Calculated properties

Within GW (G₀W₀@r2SCAN), monoclinic Sn5Ti3O16 in C2 is found to have a calculated E_g of 4.75 eV.

The (010) surface of Ba2ThCu2Se5 in C2/m (6.3 Å film) was studied in HSEsol, where its calculated E_g equals 1.03 eV.

Within LDA, the (110) surface of Cs3BAs2 in C2/c (13.5 Å film) is found to have an electron affinity (EA) of 1.60 eV.

Within HSE06, the (110) surface of La2RhPdGe4 in Amm2 (4.6 Å film) is found to have a DOS near E_F (about ±0.2 eV) of 0.477 states/eV per atom.

Within HSE06, a S-on-O substitution (site 2 of 3) in monoclinic GaBi3O6 in P21/c (1/24 substitution) is found to have a calculated largest gap near E_F of 2.930 eV and a calculated E_LUMO − E_HOMO of 2.930 eV.

Within r2SCAN+D3(BJ), neutral interstitial Sn in monoclinic TaSn2TiSe8 in C2/m (simulation box of 24 atoms) is found to have a largest displacement of a host atom of 0.403 Å.

The (101) surface of Sc3Pd2 in P4/mmm (12.8 Å film) was studied in PBEsol, where its DOS near E_F (about ±0.2 eV) equals 1.010 states/eV per atom.

A neutral Pt vacancy (4-fold site) in Ba2Pt3PdGe4 in P-4m2 (30-atom cell) was studied in r2SCAN, where its average outward displacement of the defect's nearest neighbors equals 0.096 Å and its largest displacement of a host atom equals 0.159 Å.

Within r2SCAN, Ru8Si9Ge3 in C2 is found to have an average distance d_avg from Ge to the 2 nearest atoms of 2.399 Å and an average distance d_avg from Si to the 2 nearest atoms of 2.361 Å.

A neutral Se vacancy defect (site 2 of 2) in orthorhombic ZrSSe in Pmn21 (simulation box of 24 atoms) was studied in rVV10 (remark: doubtful: the moment doesn't fit the electron count, so bands are partly filled on this k-mesh), where its net spin magnetic moment per cell equals 1.766 Bohr magnetons and its largest single-site spin moment (m_max) equals 0.243 Bohr magnetons.

Within r2SCAN+SOC, neutral antisite La on the Sc sublattice (site 2 of 2) in hexagonal Sc6YLa in P-6m2 (simulation box of 24 atoms) is found to have a DOS near E_F (about ±0.4 eV) of 1.540 states/eV per atom.

The (010) face of monoclinic BiAuMgTe3 in P21/m (film thickness 8.8 Å) was studied in PBEsol, where its calculated minimum vertical band gap equals 1.112 eV.